Simulation summary

| Formula | Symmetry | Theory | Result |
|---|---|---|---|
| monoclinic SrBiCuTe3 (strontium bismuth copper telluride) | P2_1/m | r2SCAN+rVV10 | mean Bader effective charge QB of Sr 1.47 e; mean Bader effective charge QB of Bi 0.90 e; mean Bader effective charge QB of Cu 0.14 e; mean Bader effective charge QB of Te -0.84 e |
| monoclinic intermetallic Mg2Pd3Ga9 | C2/c | DFT-r2SCAN | mean Bader effective charge QB of Mg 1.59 e; mean Bader effective charge QB of Pd -1.08 e; mean Bader effective charge QB of Ga 0.01 e |
| monoclinic RbLi2(OH)3 | P2_1/m | DFT-r2SCAN | mean Bader effective charge QB of Rb 0.84 e; mean Bader effective charge QB of Li 0.89 e; mean Bader effective charge QB of O -1.41 e; mean Bader effective charge QB of H 0.54 e |
| trigonal Ag14Mn2Se9 (silver manganese selenide) | P-3 | DFT-r2SCAN | mean Bader effective charge QB of Ag 0.31 e; mean Bader effective charge QB of Mn 1.09 e; mean Bader effective charge QB of Se -0.73 e |
| tetragonal SrCoZnGe2 (strontium cobalt zinc germanide) | I-4m2 | DFT-r2SCAN | mean Bader effective charge QB of Sr 1.37 e; mean Bader effective charge QB of Co 0.00 e; mean Bader effective charge QB of Zn 0.14 e; mean Bader effective charge QB of Ge -0.76 e |
| tetragonal intermetallic Hf5Mn4In | P4/mmm | DFT-r2SCAN | mean Bader effective charge QB of Hf 1.00 e; mean Bader effective charge QB of Mn -1.04 e; mean Bader effective charge QB of In -0.85 e |
| trigonal La2Pt6Si (lanthanum platinum silicide) | P-3m1 | DFT-r2SCAN | mean Bader effective charge QB of La 1.67 e; mean Bader effective charge QB of Pt -0.77 e; mean Bader effective charge QB of Si 1.31 e |
| tetragonal intermetallic FeNiPd6 | P4/mmm | DFT-r2SCAN | mean Bader effective charge QB of Fe 0.87 e; mean Bader effective charge QB of Ni 0.40 e; mean Bader effective charge QB of Pd -0.21 e |